With HSE06 on r2SCAN geometries, we obtain for an O atom (neighbours Ga at 1.90 Å (which has 3 O), Zn at 1.95 Å (4 O), Zn at 2.02 Å (4 O), Zn at 2.04 Å (4 O); 2.84 Å from the defect) at an O vacancy (charge +1; the missing O was bonded to 1 Ga and 3 Zn; nearest metals Ga at 1.8 Å, Zn at 2.1 Å, Zn at 2.9 Å, Zn at 3.1 Å and Ga at 3.3 Å) in melt-quenched amorphous InGaZnO4 (quench rate 3 K/ps) (remark: a learned potential made the glass; it may ionize in a larger cell; this form is never the stable one in HSE06) a site-projected s spin magnetisation (PAW sphere) of 0.008 electrons and an atomic p spin population (PAW sphere) of 0.058 electrons.